cubic Ni3Al (#221), P at a vacancy trap on the Al sublattice, P in 12-fold Ni coordination | r2SCAN+rVV10 on rescaled r2SCAN geometries (remark: not checked against measurements; run without spin, though r2SCAN would give the crystal moments) | ZPE-uncorrected E_bind(P_i–vacancy) with attraction taken as positive: 3.97 eV | trapping energy of interstitial phosphorus at the vacancy (positive if trapping is favourable, including r2SCAN zero-point energy): 4.03 eV